First-principles data

1. polar Pca2₁ phase of Hf₀.₂₅Zr₀.₇₅O₂ with 3.12 cat.% Ge, stress-free, one quasi-random Zr24Hf7GeO64 cell, uniform polarization reversal with oxygen crossing the cation planes, through Pbcm: DFT (LDA) (remark: not checked against measurements) polarisation switching barrier 139.2 meV per formula unit, energy of the switched state relative to the initial state, with the dopant sites unchanged -0.1 meV per formula unit, P_sp (half the switching charge along c) 70.5 μC/cm2
2. wurtzite-structure AlN containing 25 at.% beryllium and 25 at.% titanium relative to total cations, stress-free, one quasi-random Al24Be12Ti12N48 cell, uniform polarization reversal through the layered hexagonal structure: HSE06 on r²SCAN+rVV10 geometries (remark: not checked against measurements) polarisation switching barrier 107.7 meV per formula unit
3. Ba,Ta-codoped polar orthorhombic ZrO₂ (Pca2₁) with 3.12% Ba and 6.25% Ta on the cation sites, stress-free, one quasi-random Zr29Ta2BaO64 cell, uniform polarization reversal with oxygen crossing the cation planes, through Pbcm: DFT-PBEsol (remark: not checked against measurements) polarisation switching barrier 119.1 meV per formula unit, energy of the switched state relative to the initial state, with the dopant sites unchanged 0.3 meV per formula unit, P_sp (half the switching charge along c) 66.0 μC/cm2
4. La,P-codoped polar orthorhombic HfO₂ (Pca2₁) with 3.12% La and 3.12% P on the cation sites, stress-free, one quasi-random Hf30LaPO64 cell, lowest unconstrained path found for polarization reversal in 32 formula units: DFT (LDA) (remark: not checked against measurements) polarisation switching barrier 19.6 meV per formula unit
5. Y,P-codoped polar orthorhombic HfO₂ (Pca2₁) with 6.25% Y and 6.25% P on the cation sites, stress-free, one quasi-random Hf28Y2P2O64 cell, lowest unconstrained path found for polarization reversal in 32 formula units: r²SCAN+rVV10 (remark: not checked against measurements; the path passes a structure below both polar states) polarisation switching barrier 17.2 meV per formula unit
6. Zn,Mo-codoped polar orthorhombic ZrO₂ (Pca2₁) with 6.25% Zn and 6.25% Mo on the cation sites, stress-free, one quasi-random Zr28Zn2Mo2O64 cell, uniform polarization reversal through the tetragonal structure: DFT-PBEsol (remark: not checked against measurements; probably an upper bound; the tetragonal structure is distorted) polarisation switching barrier 19.1 meV per formula unit
7. polar o-Hf₀.₅Zr₀.₅O₂ with 3.12% of the cations replaced by Zn and 1.56% of the O sites left vacant as compensation, (001) film at -2% biaxial strain, one quasi-random Zr16Hf15ZnO63 cell, uniform polarization reversal through the tetragonal structure: DFT-PBEsol (remark: not checked against measurements) polarisation switching barrier 47.2 meV per formula unit, energy of the switched state relative to the initial state, with the dopant sites unchanged 11.9 meV per formula unit, P_sp (half the switching charge along c) 56.1 μC/cm2
8. polar o-HfO₂ with 6.25% of the cations replaced by Gd and 1.56% of the O sites left vacant as compensation, (111) film at 0% biaxial strain, one quasi-random Hf30Gd2O63 cell, uniform polarization reversal with the polar and spacer layers swapping roles: HSE06 on r²SCAN+rVV10 geometries (remark: not checked against measurements) polarisation switching barrier 61.7 meV per formula unit
9. polar o-Hf₀.₅Zr₀.₅O₂ with 3.12% of the cations replaced by Be and 1.56% of the O sites left vacant as compensation, (001) film at +2% biaxial strain, one quasi-random Zr16Hf15BeO63 cell, uniform polarization reversal with the polar and spacer layers swapping roles: DFT (r2SCAN) (remark: not checked against measurements) polarisation switching barrier 22.2 meV per formula unit, energy of the switched state relative to the initial state, with the dopant sites unchanged -4.8 meV per formula unit, P_sp (half the switching charge along c) 37.6 μC/cm2
10. wurtzite AlN with Zn on 25% of the cation sites and Ge on 25% of the cation sites, stress-free, one quasi-random Al24Zn12Ge12N48 cell, lowest unconstrained path found for polarization reversal in 48 formula units: DFT-PBEsol (remark: not checked against measurements) polarisation switching barrier 99.2 meV per formula unit
11. Gd-substituted wurtzite GaN (33.3% cation-site substitution), (0001) film at +2% biaxial strain, one quasi-random Ga32Gd16N48 cell, lowest unconstrained path found for polarization reversal in 48 formula units: DFT-PBEsol (remark: not checked against measurements) polarisation switching barrier 47.1 meV per formula unit
12. In-doped wurtzite ZnO with In on 12.5% of cation sites and charge-compensating vacancies on 6.25% of cation sites, stress-free, one quasi-random Zn39In6O48 cell, lowest unconstrained path found for polarization reversal in 48 formula units: DFT-PBEsol (remark: not checked against measurements) polarisation switching barrier 42.1 meV per formula unit